Within r2SCAN+rVV10, Mo_3/hydroxylated α-Al2O3(0001) with 15.3 μ-OH per nm² (most stable structure that is 3D or stands on the surface) is found to have a d_min(Mo-Mo) in the cluster of 2.12 Å, a d_min to surface O of 2.16 Å, a cluster charge by Bader (QTAIM) partitioning of 0.08 e, a cluster net spin magnetic moment from Hirshfeld analysis of 0.1 μ_B and a cluster/support interaction energy with the isolated cluster kept at its adsorbed geometry (positive for attraction) of 2.30 eV.
Within r2SCAN+rVV10, 5-atom Mo cluster on the TiN(111) surface terminated with a monolayer of NH substituting for the next N layer (most stable isomer lying flat on the surface) (remark: an idealized termination) is found to have a d_min(Mo-Mo) in the cluster of 2.08 Å, a d_min to surface N of 2.02 Å, a cluster charge by Bader (QTAIM) partitioning of 2.50 e, a cluster net spin magnetic moment from Hirshfeld analysis of 0.1 μ_B and a cluster/support interaction energy with the isolated cluster kept at its adsorbed geometry (positive for attraction) of 5.02 eV.
the Mo_3 cluster on α-cristobalite SiO2(101) (2.4 OSiMe3/nm², 2.4 OH/nm²) (most stable isomer lying flat on the surface) was studied in r2SCAN+rVV10 (remark: may include a change of the surface itself; an atom lies within the surface; the flat form isn't level), where its d_min(Mo-Mo) in the cluster equals 2.10 Å, its d_min to surface H equals 2.09 Å, its cluster charge by Bader (QTAIM) partitioning equals 0.27 e, its cluster net spin magnetic moment from Hirshfeld analysis equals 1.8 μ_B and its cluster/support interaction energy with the isolated cluster kept at its adsorbed geometry (positive for attraction) equals 1.08 eV.
an adsorbed molybdenum cluster of 4 atoms on clean GaN(10-10) (most stable structure that is 3D or stands on the surface) was studied in r2SCAN+rVV10, where its d_min(Mo-Mo) in the cluster equals 2.06 Å, its d_min to surface N equals 2.24 Å, its cluster charge by Bader (QTAIM) partitioning equals 1.15 e, its cluster net spin magnetic moment from Hirshfeld analysis equals 0.2 μ_B and its cluster/support interaction energy with the isolated cluster kept at its adsorbed geometry (positive for attraction) equals 7.61 eV.
Within PBEsol, a 4-atom Mo cluster on bare cubic TaN(100), distorted (lowest flat-lying form) (remark: a soft, vacancy-free slab, unlike the real crystal) is found to have a d_min(Mo-Mo) in the cluster of 2.46 Å, a d_min to surface N of 2.02 Å, a cluster charge by Bader (QTAIM) partitioning of 0.38 e, a cluster net spin magnetic moment from Hirshfeld analysis of 0.0 μ_B and a cluster/support interaction energy with the isolated cluster kept at its adsorbed geometry (positive for attraction) of 11.89 eV.
Mo_2 on ML 1T-HfS2 (most stable structure that is 3D or stands on the surface) was studied in r2SCAN+rVV10, where its d_min(Mo-Mo) in the cluster equals 2.12 Å, its d_min to surface S equals 2.38 Å, its cluster charge by Bader (QTAIM) partitioning equals 0.87 e, its cluster net spin magnetic moment from Hirshfeld analysis equals 2.4 μ_B and its cluster/support interaction energy with the isolated cluster kept at its adsorbed geometry (positive for attraction) equals 2.66 eV.
Mo_2 on one layer of hexagonal BN (h-BN) (most stable structure that is 3D or stands on the surface) was studied in r2SCAN+rVV10, where its d_min(Mo-Mo) in the cluster equals 2.02 Å, its d_min to surface N equals 3.08 Å, its cluster charge by Bader (QTAIM) partitioning equals 0.06 e, its cluster net spin magnetic moment from Hirshfeld analysis equals 0.1 μ_B and its cluster/support interaction energy with the isolated cluster kept at its adsorbed geometry (positive for attraction) equals 0.35 eV.